Fe2Si3 (P-3m1, #164) / DFT (r2SCAN) / bulk modulus 226 GPa
CuScTe2 (R3m, #160) / r2SCAN+rVV10 / bulk modulus 63 GPa
CuNbNiZn (P4mm, #99) / DFT (r2SCAN) / bulk modulus 168 GPa
Sc5Ir4Pt (P4/mmm) / DFT (r2SCAN) / bulk modulus 173 GPa
Ge3AsTe6 (P21/m) / r2SCAN+rVV10 / bulk modulus 28 GPa
Pd5RhTi6 (Immm, #71) / DFT (r2SCAN) / bulk modulus 171 GPa
CuNiPtTa (I-4m2, #119) / DFT (r2SCAN) / bulk modulus 241 GPa
layered perovskite Eu2Na2O10Ti3 / DFT (r2SCAN) / bulk modulus 130 GPa
C2H3CuN4 (P2_1/c, #14) / r2SCAN+rVV10 / bulk modulus 37 GPa
Mo5W4Zr (P4/mmm, #123) / DFT (r2SCAN) / bulk modulus 255 GPa
Mg4GeSi (R-3m) / DFT (r2SCAN) / bulk modulus 57 GPa
PdSi2Y2 (C2/m, #12) / DFT (r2SCAN) / bulk modulus 105 GPa
AgBi2In8 (C2/m, #12) / DFT (r2SCAN) / bulk modulus 36 GPa
Y5Sn3 (P63/mcm) / DFT (r2SCAN) / bulk modulus 66 GPa
Sb4Sc3Y (Cmmm, #65) / r2SCAN+rVV10 / bulk modulus 70 GPa
La2Au5Al8Si2 (Cmmm) / DFT (r2SCAN) / bulk modulus 109 GPa
Ba2Ca2Sb2F (I4/mmm) / r2SCAN+rVV10 / bulk modulus 40 GPa
CaRhSn2 (Cmcm, #63) / DFT (r2SCAN) / bulk modulus 75 GPa
Ca8Mg2Zn (C2/m, #12) / DFT (r2SCAN) / bulk modulus 22 GPa
Hf4N (Pm-3m, #221) / DFT (r2SCAN) / bulk modulus 153 GPa
KO3Pt (R-3, #148) / DFT (r2SCAN) / bulk modulus 80 GPa
NiRh2Sc4Zn (R-3m, #166) / DFT (r2SCAN) / bulk modulus 121 GPa
C10H11NO8Zn (P2_1, #4) / r2SCAN+rVV10 / bulk modulus 32 GPa
Ga2Mg3Sn (P4/mmm, #123) / DFT (r2SCAN) / bulk modulus 52 GPa